DFT results

We ran r²SCAN on P trapped at a vacancy of Ti in TiSi2 (Fddd) (P next to 7 Si and 4 Ti, one Si atom moved from its own site to a site of Ti) and found that its shortest P-Si distance is 2.48 Å, its shortest P-Ti distance is 2.54 Å and its distance of P from the nearest ideal Si site (a vacated one) is 0.19 Å.